Computed values

crystalline NbTa on an a-ZrO$_{2}$ substrate, interfacial oxygen 2 nm⁻² by r2SCAN (remark: a learned potential made the glass; this method failed its lab check) => effective work function 3.678 eV
IrTc on an a-Al$_{2}$O$_{3}$ substrate by r2SCAN (remark: a learned potential made the glass; this method failed a lab check: effective work function on HfO₂) => effective work function 4.564 eV
Mn3Ti on amorphous HfSiO4 by r2SCAN (remark: a learned potential made the glass; this method failed a lab check: effective work function on HfO₂) => effective work function 4.061 eV
Ti3Tl on amorphous SiO2 by r2SCAN (remark: a learned potential made the glass) => effective work function 4.117 eV, work function of the parted electrode 3.894 eV, unrelaxed work of separation 1.085 J/m²
crystalline V3Pt on amorphous Al2O3 with 2 O/nm² between them by r2SCAN (remark: a learned potential made the glass; this method failed its lab check) => effective work function 4.017 eV
CrMn on an a-HfO$_{2}$ substrate by r2SCAN (remark: a learned potential made the glass; this method failed a lab check: effective work function on HfO₂) => effective work function 3.994 eV
largely disordered ScTc on amorphous ZrO2 with 7 O/nm² between them by r2SCAN (remark: a learned potential made the glass; this method failed its lab check) => effective work function 3.427 eV
crystalline NbN on amorphous HfSiO4 with 2 O/nm² between them by r2SCAN (remark: a learned potential made the glass; this method failed its lab check) => effective work function 4.750 eV
crystalline HfTiN$_{2}$ on an a-HfSiO$_{4}$ substrate by r2SCAN (remark: a learned potential made the glass; this method failed its lab check) => effective work function 3.670 eV
Mn$_{3}$Zr on an a-Al$_{2}$O$_{3}$ substrate by r2SCAN (remark: a learned potential made the glass; this method failed a lab check: effective work function on HfO₂) => effective work function 3.726 eV
Ir on an a-HfO$_{2}$ substrate by r2SCAN (remark: a learned potential made the glass; this method failed a lab check: effective work function on HfO₂) => effective work function 4.733 eV
NbTa on amorphous SiO2 by r2SCAN (remark: a learned potential made the glass) => effective work function 4.028 eV, work function of the parted electrode 3.811 eV, unrelaxed work of separation 2.547 J/m²